formula; symmetry; system; theory; E − E(R3m) [meV atom⁻¹]
2H-carborundum; P6₃mc; starting prototype: wurtzite; GFN1-xTB (tight binding); 25.78